Calculated properties

Ti₂Rh₂CoNi₃ (Fmmm, no. 69)
functional: DFT (LDA)
remark: doubtful: it includes the strain energy of another functional's geometry
energy of mixing from TiRhCo2 and TiRhNi2 in the P4/mmm structure: 15.89 meV/atom